mBEEF gives Pb$_4$ZnSe$_3$Te$_2$ (R$\bar{3}$m) (remark: doubtful: it includes the strain energy of another functional's geometry) a formation enthalpy of -0.39 eV per atom.

DFT (r2SCAN) predicts that CuPbSeF (P4/nmm) has a formation enthalpy of -1.18 eV per atom.

AM05 predicts that Pb$_2$CuO$_2$ClBr (I4mm) has a formation enthalpy of -0.97 eV per atom.

DFT (r2SCAN) gives InGaPAs (Pmm2) a formation enthalpy of -0.40 eV per atom.

hybrid DFT (HSE06) gives MnRhCoAl (F$\bar{4}$3m) a formation enthalpy of -0.67 eV per atom.

hybrid DFT (HSE06) gives Mn$_4$Pt$_2$LiCu (C222) a formation enthalpy of -0.50 eV per atom.

r2SCAN+D3(BJ) gives C2H10N2Te5 (P21212) a formation enthalpy of 0.06 eV per atom.

DFT (PBEsol) gives Mg$_2$HgZnTe$_4$ (P3m1) a formation enthalpy of -0.52 eV per atom.

DFT (PBEsol) predicts that Sn2GeSi (I-42d) has a formation enthalpy of 0.08 eV per atom.

hybrid DFT (HSE06) gives HfAg$_3$ (P4/nmm) (remark: doubtful: it includes the strain energy of another functional's geometry) a formation enthalpy of -0.02 eV per atom.

PET-OMat-S (machine-learned potential) predicts that Pb$_2$SnHg$_2$Se$_5$ (I4mm) has a formation enthalpy of -0.31 eV per atom.

DFT (PBEsol) predicts that Cr$_2$Fe$_3$Co$_2$ (Cm) has a formation enthalpy of 0.09 eV per atom.